Compound; Symmetry; System; Theory; Remark; Result
hexagonal 2H-MoSe2 (P63/mmc) with Se sites 1.56% occupied by Cl (5.0×10²⁰ dopants/cm³); -; no SOC, bulk layered, periodic neutral dopants at the undoped r2SCAN+rVV10 lattice constants, 3m site; r2SCAN on r2SCAN+rVV10 geometries; "not checked against measurements; another form is close in energy, and other methods may prefer it"; electron–dopant scattering potential (rms matrix element × cell volume) for states 1.10 Å⁻¹ apart and 0.02 eV from the band edge 42 eV Å³
4H-SiC/SiO2 heterostructure formed on the polar faces; -; "O atom (bonded to 1 H at 1.02 Å and 2 Si at 1.76 to 1.81 Å; bonded to the added H; 2.7 Å into the amorphous SiO2 from the interface at the Si face (0001) of 4H-SiC) at an O vacancy with added 2 H (charge +2; 1.2 Å into the amorphous SiO2 from the interface at the Si face (0001) of 4H-SiC) in a stack"; HSE06 ΔSCF; "atoms' shifts narrowly missed their lab check; one small model of the interface; the passivant doesn't stay bonded at the defect"; O 1s CLS vs. mean BE inside defect-free a-SiO2 2.64 eV
F/Al(111) at a coverage of 4.8 atoms/nm²; -; recoil ejection of F from the surface, single trajectory, topmost F bonded to 1 surface Al atom and given 8.143 eV of kinetic energy along the outward normal, 0.83 nm² supercell, T = 0 K; r2SCAN molecular dynamics; -; "peak pull-back force F_max(F) 4.73 eV/Å; height gained by the fluorine atom at the force maximum 0.53 Å; angle between the flight direction and the surface normal as the F comes clear 2 degrees; lateral kinetic energy of the F atom as it clears the surface 0.00 eV; total kinetic energy of the slab atoms at the moment the F comes clear 0.47 eV; largest slab-atom displacement at the moment the ejected F comes clear 0.57 Å"
fluorinated wurtzite ZnO (10-10) surface with an F coverage of 11.9 nm⁻²; -; ligand transfer F* + MoO2Cl2 → Cl* + MoO2FCl, which hands Cl to a top Zn atom (originally bonded to 4 F and 1 O), A = 1.34 nm² per surface cell; r2SCAN+rVV10; "not checked against measurements; includes a rearrangement after desorption; other bonds change too; the surface is metastable, as it has a lower form"; E_des(product) 0.07 eV
bare CoSi2(111), ending in a Si-Co-Si trilayer; -; ordered monolayer of the thiol C4H10S (R-SH → RS* + ½ H2, R = butyl), 2-molecule cell, 5.47 molecules/nm²; optB88-vdW on rev-vdW-DF2 geometries; "this kind of calculation missed its lab check; such changes were mostly too negative; noisy by about 0.05 eV"; ΔWF upon coating -2.28 eV
a-InGaZnO4 terminated by OH at an areal density of 6.9 nm⁻²; -; "band of the antisymmetric deformation of CH3 bonded to C (mixed with the scissor of CH2 bonded to C and N; 4 modes per cell) at the reacting site before the step O-SiH2(NEt2)* + H2O → O-SiH2(OH)* + HNEt2 (earlier: SiH2(NEt2)2 binds at O-H and loses NEt2 as HNEt2), A_cell = 1.2 nm²"; rev-vdW-DF2; "not checked against measurements; one small patch, and a learned potential made the glass"; infrared intensity I⊥ (per cell, field perpendicular to the surface plane) 4.3 km/mol
reaction Ti(CH3CH(CH3)O)4(g) + Al(C2H5)3(g) → TiAl(s) + 15/4 CH3CH(CH3)OH(g) + 1/4 CH3CHCH2(g) + 23/8 C2H4(g) + 1/4 CO(g); -; -; optB88-vdW//rev-vdW-DF2; this method missed its lab check, putting depositions too far uphill; "electronic energy change of the reaction, ΔE 7.13 eV; Gibbs reaction energy at 200 °C, all gases at 1 bar each 3.38 eV; Gibbs reaction energy at 300 °C, all gases at 1 bar each 2.65 eV; Gibbs reaction energy at 400 °C, all gases at 1 bar each 1.93 eV"
niobium diboride; P6/mmm; vacancy-mediated migration of Ir, substitutional on the Nb site, paired with V_Nb; RPBE on r2SCAN geometries; "the same calculation in r2SCAN missed its lab check; an upper bound"; Q at fixed vacancy concentration 4.21 eV
O_i near the a-SiO2/a-InGaZnO4 interface; -; 1.8 Å into the amorphous InGaZnO4 from interface 1, bonded to 1 In + 1 Si + 1 Zn at charge +2, bonded to 1 In + 1 Si + 1 Zn at charge -2, Fermi level at the VBM of amorphous InGaZnO4, against O2 molecules; HISS; "one site in one model; the defect moves or rebonds away from this site; not converged with the cell's size; not checked against measurements"; "defect formation energy in charge state +1 -1.30 eV; defect formation energy in charge state 0 0.92 eV"
Al2SbAs; P-4m2; interstitial O, an ordered alloy, in the growth that favours it most, with chemical potentials relative to the elements of -5.29 eV for O; r2SCAN+rVV10 with HSE06 band edges; "a lower state may be missing; not checked against measurements"; "defect formation energy at the valence band maximum (q = +1) 2.88 eV; defect formation energy at the valence band maximum (q = -1) 3.38 eV; defect formation energy at the valence band maximum (q = -2) 4.28 eV; formation energy with the Fermi level at midgap 2.71 eV"
cyclo[C(C)CHCHCHCH] adsorbed on Rh(100); -; -; r2SCAN+rVV10//rev-vdW-DF2; the same calculation in rev-vdW-DF2 missed its lab check; formation energy referenced to gas-phase CH4 and H2 5.61 eV
α-cristobalite SiO2(101) at a hydroxyl coverage of 4.9 nm⁻² (one OH per silanol Si); -; "reaction O-SiH2(NEt2)* + NH2 → O-SiH2(NEtCHMe)* + NH3 (hydrogen abstraction by a radical; following O-H* + SiH2(NEt2)2 → O-SiH2(NEt2)* + HNEt2; the grafted Si is bonded to one O of the surface), lateral cell size 1.63 nm²"; transition-state theory on HSE06-D3(BJ)//r2SCAN+rVV10 with a ωB97M-V cluster correction; "not checked against measurements; depends by tenths of an eV on whether the radical is hydrogen-bonded; depends on whether the radical takes a hydrogen bond"; "log10(k/s⁻¹) from the adsorbed state at 100 °C 6.3; log10(k/s⁻¹) from the adsorbed state at 200 °C 7.8"
a shorted capacitor of polar (Pca21) Hf0.5Zr0.5O2 (001) between RuAl(110) electrodes; -; 8 cation planes thick, ordered alloy, CsCl-type RuAl strained to fit the film, abrupt single-domain model, polarization counted from cubic fluorite, with 1/2 O added for each outermost cation at its top interface, polarized away from the top interface; RPBE on r2SCAN+rVV10 geometries; not checked against measurements; out-of-plane electric field in the film (negative when opposite to the polarization) 0.3 MV/cm
decomposition of SiH3CH3* into SiH2CH3* and H* over Si-terminated C54 TiSi2(111) with CH3 preadsorbed at 10.3 × 10¹⁴ cm⁻²; -; lateral cell area: 1.36 nm²; RPBE//rev-vdW-DF2; "the layer has a lower arrangement that the search missed; the barrier may be too high, as the path starts above the reactants' lowest state; the surface itself rearranges; counts from the reactant's rearranged layer; may include a further rebuilding of the surface"; transition-state energy referenced to the vapor-phase reactant 3.39 eV
H in a subsurface interstitial site of TiN(100); -; 1.4 × 10¹⁴ H atoms/cm², most stable position in the 2.15–4.3 Å depth range; BEEF-vdW on rescaled rev-vdW-DF2 geometries; "the same calculation in rev-vdW-DF2 missed its lab check on pure metals; reference state: run without spin, though it may be magnetic"; ΔE relative to on-surface H 2.10 eV
a-Ga-Zn-O (cation ratio Ga:Zn = 1:5); -; "H atom (of a hydroxyl; nearest O at 0.968 and 3.02 Å; its O has Zn at 2.02 Å (which has 4 O), Zn at 2.10 Å (4 O), Zn at 2.10 Å (4 O)) at an O vacancy holding two H (charge +2; as one H on metal and a hydroxyl; the missing O was bonded to 1 Ga and 3 Zn; nearest metals Ga at 1.8 Å, Zn at 1.9 Å, Zn at 2.5 Å, Ga at 3.2 Å and Zn at 3.2 Å)"; LAK on r2SCAN geometries; "such values missed their lab check, which had only other elements; a learned potential made the glass"; "quadrupolar coupling C_Q(²H) 0.302 MHz; asymmetry ηQ of the quadrupole coupling tensor 0.02"
pristine Ta(110); -; "Si atom (in H3NSi3; bonded to H, N and Si, and to 3 Ta of the surface; one of 2 alike) of reacted trisilylamine (split into H3NSi3 (on Ta) and 6 × H (on Ta)), at a coverage of 0.81/nm²"; PBEsol ΔSCF on r2SCAN+rVV10 geometries; "its lab check passed, but had no case like this; other products may be lower"; Si 2p3/2 binding energy (referenced to the Fermi level, calibrated to one measured line) 99.83 eV
wurtzite aluminum nitride; P63mc; Zn_Al-Y_Al pair, +1 charge state, S = 1, near-C1 symmetry; HSE06; -; "N↑ − N↓ summed over all Al atoms 0.00 electrons; N↑ − N↓ summed over all N atoms 1.89 electrons; N↑ − N↓ summed over all Y atoms 0.04 electrons; N↑ − N↓ summed over all Zn atoms 0.07 electrons"
reaction Zr(cyclo[C(CH3)CHCCHCH])(MeCp)* → Zr(MeCp)* + cyclo[C(CH3)CHCCHCH]* on Al-terminated D023-ZrAl3(110); -; -; harmonic transition-state theory on RPBE//rev-vdW-DF2; "the saddle has no imaginary mode on a rigid slab; the barrier may be too low, as DFT didn't follow the whole path; DFT didn't follow the whole path"; log10(k_rev/s⁻¹) at 300 °C, per site at unit coverages 3.7
monoclinic zirconium dioxide; P21/c; Nb_Zr-Mg_Zr pair, energetically preferred configuration in each charge state; r2SCAN; not checked against measurements; "V_rel (q = -2, EF = VBM) 0.0 Å³; relaxation volume in charge state -2 with the Fermi level at the conduction band minimum -0.2 Å³"
MoN; Pnma; interstitial F, most stable site, F next to 3 Mo and 4 N, host N displaced off the lattice sites, F taken from HF with release of H2; r2SCAN; "not checked against measurements; the defect's cell may have distorted, which slightly raises its energy"; "heat of solution without zero-point correction 4.29 eV; ZPE-corrected solution energy 4.26 eV"
adsorbate-free β-Si3N4(0001); -; "C atom (bonded to 2 H, N and C; C-N 1.50 Å, C-C 1.52 Å) of intact adsorbed Zr(NEtMe)4, at a coverage of 0.67/nm²"; r2SCAN on r2SCAN+rVV10 geometries; "the surface is metastable, as it has a lower form; partly dissociated, with a bond stretched by over 18%"; "Bader atomic charge q(C) in the electronic ground state 0.27 e; Bader charge on core-ionised C, counting the hole's positive charge -0.79 e; number of electrons gained by the adsorbate on core-hole formation from Bader analysis, which overestimates the charge transfer 0.16"
O* on Ir(211) precovered with 1.6 hfac/nm²; -; 1.82 nm² cell, hfac: hexafluoroacetylacetonate; rev-vdW-DF2; -; nearest-neighbour O_ads–Ir_surf distance 1.91 Å
rhombohedral perovskite LAO; -; H_i-Ca_La pair, charge 0, C1 symmetry, local vibrational mode: the 2nd highest of 3, a bend or wag of H across its bond to O; PBEsol at r2SCAN's lattice; -; harmonic frequency ω 1096 cm-1